First-principles data

Crystal	Symmetry	Case	Functional	Remark	Result
Si0.5Ge0.5(100)-(2×1), with one H on each dimer atom, then modified (added O: 6.5 per nm²)	-	recoil ejection of SiH from the surface, kick along the outward normal to the group SiH as a whole, which has 3 Si-O bonds to the surface and whose Si lies 1.21 Å below the highest atom, 1.22 nm² cell at 0 K	r2SCAN	not checked against measurements	neutral SiH removal energy at frozen geometry 14.42 eV
RuAl	Pm-3m	randomly placed Pd atoms on Ru sites, 2.8 per 100 lattice sites, or 6% of the Ru sites	PBEsol	-	minimum Pd–Pd nearest-neighbor distance 2.95 Å; shortest Pd–Ru distance 2.94 Å; shortest Pd–Al distance 2.58 Å; minimum Ru–Ru nearest-neighbor distance 2.94 Å; shortest Ru–Al distance 2.53 Å; minimum Al–Al nearest-neighbor distance 2.88 Å
substitutional sodium on an molybdenum site in a-MoN	-	mean over sites	PBEsol on r2SCAN geometries	not checked against measurements; a learned potential made the glass; some hops end in hardly any well; only 1 site gave a value; sites were chosen for an easy hop of the host's atom	ΔEa vs Mo self-diffusion, vacancy hop (barrier difference − binding) -1.96 eV
amorphous SiO2 (OSiMe3: 2.1 nm⁻², OH: 2.1 nm⁻²)	-	surface Si atom (bonded to O and 2 C, and to O of the adsorbate; 1.3 Å below the adsorbate-free surface's top heavy atom) beside reacted tBuCOOH (turned into C6H13O2 (with CH3 from the slab, on Si)), coverage 0.69 per nm²	r2SCAN ΔSCF on r2SCAN+rVV10 geometries	its lab check passed, but had no case like this; one small patch, and a learned potential made the glass; the surface is metastable, as it has a lower form; other products may be lower	Si 2p3/2 core ionization energy (relative to the vacuum level of the surface with no adsorbate, calibrated using one experimental peak) 106.13 eV; Si 2p3/2 core-level shift with respect to the substrate line -2.26 eV; initial-state contribution to the substrate-referenced silicon 2p3/2 binding-energy shift -2.00 eV; screening component of the substrate-referenced silicon 2p3/2 binding-energy shift -0.26 eV
adsorbed NF3 on a bare β-Si3N4 (0001) surface	-	coverage 0.67 per nm², reacted: split into N (on N) and 3 × F (on Si), 3 F-N bonds opened	ωB97M-V//r2SCAN+rVV10	not checked against measurements; the surface is metastable, as it has a lower form; other products may be lower	reaction energy for chemisorption from the gas, with reaction at the surface (negative = exothermic) -13.49 eV
F adsorbed on clean Si(111)-2×2 (adatom and rest-atom structure), 7.8 atoms/nm²	-	1.53 nm² cell	r2SCAN+rVV10	a rebuilt layer, which a real surface needn't reach	total number of ruptured back bonds in the cell 8
Sb2Te3	-	recoiling Te atom, tetradymite structure, bonded to 6 Sb, 140-atom cell at 0 K, at r2SCAN+rVV10's lattice, kicked about 3° off [0001], 48° from pointing at a bonded neighbour, on a line that passes 2.4 Å from the Sb atom 2.1 Å ahead, one trajectory after a recoil of 10.9 eV	HSE06 on r2SCAN geometries	not checked against measurements	excess potential energy ΔE_pot over the pristine lattice at the trajectory's highest-energy snapshot 8.90 eV
indium zinc oxide (amorphous, 1 In per 2 Zn)	-	Zn atom (bonded to 3 O; to 4 O without the defect; 2.09 Å from the defect) at an O vacancy (charge +2; the missing O was bonded to 4 Zn; nearest metals Zn at 2.0 Å, Zn at 2.1 Å, Zn at 2.3 Å, Zn at 2.5 Å and Zn at 3.5 Å)	LAK on r2SCAN geometries	such values missed their lab check; a learned potential made the glass; includes a lasting rearrangement of the glass	⁶⁷Zn quadrupole coupling C_Q (eQV_zz/h) 53.4 MHz
ordered Hf0.5Zr0.5O2	Pc	Si dopant on a Hf site (Si(Hf)), net spin 1 μB at charge -1 and 0 μB at charge -2	r2SCAN	a lower electronic state was found; such energies were too low in their lab check	E_abs for electron photoemission to the conduction band from q = -2 (vertical) 1.37 eV
wurtzite AlN	-	vacancy–Be complex (V(N)–Be(Al)), charge 0, atom: Al with 3 N at 1.89 to 1.90 Å, 1.9 Å from the defect	PBEsol ΔSCF on r2SCAN geometries	such values missed their lab check, which had only other elements	Al 2p core-level shift relative to the perfect crystal 0.08 eV
monoclinic HfO2	P21/c	Mg on Hf's site next to S on O's site, charge -1, spin 1/2, on the O site with 3 Hf at a mean 2.08 Å, about C1 symmetry, nucleus: Hf with 6 O at 2.04 to 2.23 Å and 1 S at 2.75 Å, 2.75 Å from the atom with the most spin	HSE06	this charge is never the stable one; the isotropic part lacks core polarization	smallest-magnitude principal value of the ¹⁷⁷Hf hyperfine tensor 23.8 MHz; hafnium-177 hyperfine interaction tensor eigenvalue with the middle absolute value 24.4 MHz; largest-magnitude principal value of the ¹⁷⁷Hf hyperfine tensor 41.5 MHz
4H-SiC	-	C–Sc complex (C(i)–Sc(Si)), 4H polytype, charge 0, spin 1/2, on the quasi-cubic site of Si, about Cs symmetry, nucleus: C with 3 Si at 1.81 to 1.83 Å and 1 Sc at 2.11 Å, 3.03 Å from the atom with the most spin	r2SCAN on HSE06 geometries	in a test radical the isotropic part was over 25% off the all-electron value	¹³C Fermi contact term a 9.12 MHz; anisotropic ¹³C HFC A_aniso (A∥ = A_iso + 2A_aniso) 3.91 MHz
Ni(CH2CHCH2)Cp adsorbed on Ni/Si-terminated NiSi(111) precovered with 1.7 CH2CHCH2 per nm²	-	1.16 nm² cell	rev-vdW-DF2	this method missed its lab check on clean surfaces	formation energy w.r.t. Ni(CH2CHCH2)(C5H5)(g) -1.86 eV
amorphous GeSe2	-	reaction Se-Se + HCl → Se-Cl + H-Se of one molecule with one Se-Se bond, at one 2.44 Å bond picked as typical, with the attacked Se bonded to 1 Ge and 1 Se, and the leaving Se to 1 Ge and 1 Se at an angle of 93° to the bond	r2SCAN+rVV10	not checked against measurements; a learned potential made the glass	pre-reactive complex energy relative to the separated reactants (free molecule and empty glass) -0.47 eV
clean Cu2O(111) surface	-	N atom (in C8H21N2Si; bonded to 2 C and Si) of reacted SiH2(NEt2)2 (split into C8H21N2Si (on Cu and O) and H (on Cu)), coverage 0.81 per nm²	PBEsol ΔSCF on r2SCAN+rVV10 geometries	not checked against measurements; another termination may be more stable; the surface is metastable, as it has a lower form; includes a rearrangement of the slab; other products may be lower	N 1s binding energy shift with respect to N bonded to 2 C and Si in vapour-phase SiH2(NEt2)2 0.30 eV
Σ5 (001) twist grain boundary in rock-salt HfN	-	-	PBEsol + Landauer transport	the same calculation in r2SCAN missed its lab check on pure metals' clean boundaries	areal resistance 1.29 fΩ m²; mean electron reflection probability 57.9 %; ballistic Landauer conductance per unit area 0.4490 ×10¹⁵ S/m²
the reaction Cu(acac)2* → Cu(CH3C(O)CHC(CH2)O)(acac)* + H* on Al-terminated θ-CuAl2(001)	-	acac: acetylacetonate	harmonic transition-state theory on RPBE//rev-vdW-DF2	the surface itself rearranges; it probably has a faster way to split	log10(kf/s⁻¹) at 200 °C 5.7; log10(kf/s⁻¹) at 300 °C 7.1; log10(kf/s⁻¹) at 400 °C 8.0
single Ga adatom on uncoated InP(110)	-	-	transition-state theory on PBEsol with r2SCAN+rVV10's prefactor	the same calculation in r2SCAN+rVV10 missed its lab check on barriers	jump rate per path along the easiest diffusion direction at 25 °C 4.7e+06 s⁻¹; jump rate per path along the easiest diffusion direction at 100 °C 6.3e+07 s⁻¹; jump rate per path along the easiest diffusion direction at 250 °C 1.2e+09 s⁻¹; jump rate per path along the easiest diffusion direction at 400 °C 6.3e+09 s⁻¹
hexagonal La2O3	P-3m1	interstitial O, net spin 0 μB at charge 0 and 1 μB at charge -1, in a metastable form at charge -1	HISS + one-dimensional multiphonon theory with HSE06 coupling	one charge is never the lowest (negative U); from an extrapolated curve; such values missed their lab check badly, and real capture can be far faster	direct multiphonon electron capture cross-section at 300 K, charge state 0 2e-16 cm²
[Ba(C3H2O4)(H2O)6](aq)	-	dodecahedral, singlet, ligand bound by 2 carboxyl O; ligand, in any protonation state: malonate	B3LYP-D4/C-PCM with 12 explicit outer waters	-	avg. d(Ba–O_carboxyl) 2.777 Å; mean Ba–O(H2O) bond length 2.866 Å; number of solute–outer water hydrogen bonds with the solute as donor 9; number of H-bonds accepted from outer-shell waters 9
Mg_i in amorphous La2O3	-	Fermi level at mid-gap	HSE06 on r2SCAN geometries	not checked against measurements; a learned potential made the glass; this method may prefer other sites	minimum-energy charge state q 2 e
F on O's site in amorphous In-Zn oxide (In:Zn = 2:1)	-	at an O site originally bonded to Zn at 1.87 Å, In at 2.04 Å, Zn at 2.05 Å	DD-PBE0	a learned potential made the glass; not checked against measurements; one site in one model; a lower form exists	Fermi level, counted upwards from the conduction band minimum, at which the ion takes two electrons and parts into a neutral O vacancy and a distant ion (charge +1) 0.47 eV
ordered AlSb0.5As0.5	P-4m2	Pd dopant on an Al site (Pd(Al)), an ordered alloy	HSE06	-	minimum Pd–As interatomic distance in charge state +1 2.43 Å; displacement of Pd from the lattice site in charge state +1 0.39 Å; minimum Pd–As interatomic distance in charge state 0 2.48 Å; displacement of Pd from the lattice site in charge state 0 0.27 Å; minimum Pd–As interatomic distance in charge state -1 2.51 Å; displacement of Pd from the lattice site in charge state -1 0.09 Å
Al3Sc	Pm-3m	Cu on Sc's site at the coherent twin boundary on (111), a mirror twin, relative to its site in the bulk	PBEsol on rescaled r2SCAN geometries (VASP)	not checked against measurements; the reference site may not be converged	site energy at 0.0 Å from the fault center with 12 Al neighbors -0.135 eV; site energy at 2.3 Å from the fault center with 12 Al neighbors -0.213 eV